Task: estimate the r2SCAN meta-GGA result for orthorhombic ZrVB2 [#38].
Answer: electrons per atom (filled shells, Zr 4d) 3.0, band centre from the Fermi level (filled shells, Zr 4d) -2.48 eV, electrons per atom (filled shells, V 3d) 3.8, band centre from the Fermi level (filled shells, V 3d) -1.76 eV, electrons per atom (filled shells, B 2p) 2.6 and band centre from the Fermi level (filled shells, B 2p) -3.79 eV